{"formula": "amorphous Ga-Zn oxide (Ga:Zn = 1:1)", "case": "O atom (bonded to 3 Ga at 1.86 to 1.90 Å) (the lower in coupling of 2 such), defect-free, quenched sample 3", "xc": "HSE06 on r²SCAN geometries", "remark": "such values missed their lab check; a learned potential made the glass", "¹⁷O quadrupole coupling constant (C_Q) [MHz]": 6.10}
{"formula": "fluorinated C-type In₂O₃(111) with 3.4 bridging F per nm²", "case": "recoil ejection of InF from the surface, kick along the outward surface normal applied to InF as a unit, bridging ligands included, 3 In-O, 2 In-F and 2 F-In surface bonds, In 1.50 Å beneath the topmost atom, 1.78 nm² supercell, T = 0 K", "xc": "r²SCAN molecular dynamics", "remark": "not checked against measurements; it passes close to another atom; the threshold for a recoil of one of its atoms alone could be quite different", "threshold recoil energy at which the In leaves as InF₃ [eV]": 12.6}
{"formula": "RuO₄ on the bare (0001) facet of hexagonal La₂O₃", "case": "non-dissociative adsorption, θ = 0.83 nm⁻²", "xc": "rev-vdW-DF2//r²SCAN+rVV10", "remark": "not checked against measurements", "adsorption energy E_ads (negative = exothermic) [eV]": -1.02}
{"formula": "(CH₃)₂NNH₂(a) → N(CH₃)₂(a) + NH₂(a) on Ru(0001) precovered with 2.9 × 10¹⁴ CH₂CHCH₂/cm²", "case": "1.02 nm² surface supercell", "xc": "harmonic transition-state theory on optB88-vdW//rev-vdW-DF2", "remark": "the same calculation in rev-vdW-DF2 missed its lab check on clean surfaces' barriers; any barrier to entering the layer is left out; may be too fast, as any rise to the separated fragments isn't counted", "log₁₀ of the reaction probability per gas-surface collision at 300 °C, without blocking by the layer": 0.0}
{"formula": "ZrSi2", "sg": "Cmcm", "case": "rearranged defect that replaces one Zr with B", "xc": "RPBE + defect scattering theory", "remark": "not checked against measurements; less reliable, as a host atom has left its site", "isotropic average of the dilute-limit defect resistivity per at.% [μΩ cm per at.%]": 34.9}
{"formula": "a Ge vacancy near the interface of HfO2/SiO2 on Si0.75Ge0.25(001) strained to Si", "case": "4.5 Å into the Si0.75Ge0.25 from interface 4, the lower (001) face of Si0.75Ge0.25 against SiO2, at a site bonded to 1 Ge + 3 Si", "xc": "HSE", "remark": "one site in one model", "net spin magnetic moment in charge state -2 [μB]": 0.00, "shortest Si···Si separation across the vacancy, charge state -2 [Å]": 2.60}
{"formula": "aqueous Si-O scission with H₃PO₄ as the etching species (SiH₂(GeH₃)-OH cluster for SiGe)", "case": "with 3 extra water molecules treated explicitly, 1 mol L⁻¹ etchant, direct pathway involving no adduct", "xc": "r²SCAN-D4/SMD//B3LYP-D4", "remark": "this method missed its lab check", "activation free energy at 25 °C (largest rise from the reactants or any earlier minimum) [kJ mol⁻¹]": 60.5, "log10 of the Eyring rate constant per bond (s⁻¹) at 25 °C and 1 M etchant": 2.2}
{"formula": "amorphous Ga-Zn-O with Ga:Zn = 1:5", "case": "O atom (neighbours Ga at 1.82 Å (which has 4 O), Zn at 1.94 Å (4 O), Zn at 1.96 Å (4 O)), pristine, quenched model 7, 1 eV broadening, energies calibrated against the measured ZnO peak", "xc": "r²SCAN with half a core hole", "remark": "such values missed their lab check; a learned potential made the glass", "E_onset (O K-edge, σ = 0.25 Mb) [eV]": 532.07, "centroid energy of the O K-edge absorption spectrum between 528 and 548 eV [eV]": 538.92, "E_peak (O K-edge XAS, peak 1 of 3) [eV]": 534.3, "O K-edge absorption peak energy (2nd of 3 peaks) [eV]": 537.1, "O K-edge absorption peak energy (3rd of 3 peaks) [eV]": 545.7}
{"formula": "(100) ScF₃ at the fivefold site", "case": "reaction Sc* + 3 F* + 2 Htfac(g) → Sc vacancy + ScF(tfac)2(g) + 2 HF(g) (tfac = trifluoroacetylacetonate) at a top Sc atom (originally bonded to 5 F), surface unit cell of 1.62 nm²", "xc": "HSE06-D3(BJ)//r²SCAN+rVV10", "remark": "r2SCAN+rVV10 missed its lab check on which materials etch; includes a rearrangement of the surface; the vacancy's form may be peculiar to r2SCAN+rVV10", "overall reaction energy, normalized per atom removed [eV]": 4.59}
{"formula": "interstitial H atom in the vicinity of the a-La₂O₃/a-SiO₂ interface", "case": "d = 1.6 Å from interface 1 into a-La₂O₃, first shell: 1 La / 1 O (charge +1), 3 La (charge -1)", "xc": "TASK", "remark": "one site in one model; a metastable level in HSE06; the H stays a proton, with its electrons on the stack's own atoms; its depth differs with its charge; the same calculation in HSE06 missed its lab check", "trap energy E_T − E_V for the +1/0 transition, with respect to the a-La₂O₃ valence band [eV]": 4.56}
{"formula": "HfO₂", "sg": "Pca2₁", "case": "defect pair of C at the O position and Y at the Hf position, charge 0, spin 1/2, on the O site with 4 Hf at a mean 2.18 Å, about C1 symmetry, nucleus: O with 1 C at 1.44 Å and 4 Hf at 2.16 to 2.74 Å, 1.44 Å from the atom with the most spin", "xc": "r²SCAN on HSE06 geometries", "remark": "the electron may be partly the host's own", "¹⁷O quadrupolar coupling constant C_Q [MHz]": -7.81, "local spin population from Voronoi analysis [electrons]": 0.101}
{"formula": "interstitial O atom in the vicinity of the a-Al₂O₃/a-InGaZnO₄ interface", "case": "2.3 Å inside amorphous Al₂O₃ from interface 1, 1×Al + 1×In + 1×O bonding in charge state +1, 2×Al + 1×In in charge state -2", "xc": "HISS", "remark": "one site in one model; a metastable level in HSE06; includes a wider rearrangement of the stack; the defect moves or rebonds away from this site; not converged with the cell's size; its depth differs with its charge; the same calculation in HSE06 missed its lab check", "trap energy E_T − E_V for the -1/-2 transition, with respect to the a-InGaZnO₄ valence band [eV]": 1.74}